With DFT-r2SCAN, we obtain for ε-bismuth(III) oxide (011) (on: anion) an adsorption energy of atomic hydrogen on a surface anion of -0.15 eV.
Calculations on the (0001) surface of Ga4V2O9 (P-3c1) with r2SCAN+U yield an adsorption energy of atomic hydrogen on a surface anion of 0.14 eV.
Calculations on Ca2CeO4 (010) (#55) with DFT-r2SCAN yield an adsorption energy of atomic hydrogen on a surface anion of 0.00 eV.
Calculations on Rb2VO3 (001) (#63) with r2SCAN+U yield an adsorption energy of atomic hydrogen on a surface anion of 0.42 eV.
Calculations on double perovskite LiLa2MoO6 (011) with r2SCAN+U yield an adsorption energy of atomic hydrogen on a surface anion of -0.62 eV.
Calculations on the (100) surface of IrV3O9 (C2/c) with r2SCAN+U yield an adsorption energy of atomic hydrogen on a surface anion of -1.17 eV.
With DFT-r2SCAN, we obtain for LiNdTi2O6 (010) (#26) an adsorption energy of atomic hydrogen on a surface anion of 0.46 eV.
Calculations on the (100) surface of spinel CdFe2O4 (Fd-3m) with r2SCAN+U yield an adsorption energy of atomic hydrogen on a surface anion of -1.16 eV.
Calculations on Ca4CoO6 (11-20) (#167) (on: anion, u: Co 1) with r2SCAN+U with 1 eV on Co yield an adsorption energy of atomic hydrogen on a surface anion of -1.67 eV.
Calculations on Mg4VO5 (10-110) (#166) (on: anion) with DFT-r2SCAN yield an adsorption energy of atomic hydrogen on a surface anion of 1.64 eV.
Calculations on the (021) surface of Ti2TaO6 (C2/m) with r2SCAN+U yield an adsorption energy of atomic hydrogen on a surface anion of 0.02 eV.
Calculations on BaTi4O6 (210) (#123) with r2SCAN+U yield an adsorption energy of atomic hydrogen on a surface anion of 0.18 eV.